amorphous InGaZnO_x (In/Ga/Zn molar ratio 2/1/3), O atom (bonded to 2 In and 1 Ga; 2.68 Å from the defect) at interstitial H (charge -1; as a hydroxyl; nearest metals Zn at 2.4 Å, Zn at 2.6 Å, In at 2.7 Å, In at 2.7 Å and Zn at 2.8 Å)
functional: HSE06 on r2SCAN geometries
remark: such values missed their lab check; a learned potential made the glass; it may ionize in a larger cell; metals trap two of the electrons, and in HSE06 such forms are almost never as stable as charge +1; includes a lasting rearrangement of the glass
NQCC C_Q for ¹⁷O: 4.72 MHz

an adlayer of atomic B on Ir(211), 1.09 nm² cell
functional: r2SCAN+rVV10//rev-vdW-DF2
remark: the surface itself rearranges; lies above a mixture of thinner and denser layers in rev-vdW-DF2
E_form per adsorbate (mean, 14.6 nm⁻², reference states BH3(g), H2(g)): -1.46 eV
E_form per adsorbate (mean, 16.4 nm⁻², reference states BH3(g), H2(g)): -1.44 eV
E_form per adsorbate (mean, 21.9 nm⁻², reference states BH3(g), H2(g)): -1.31 eV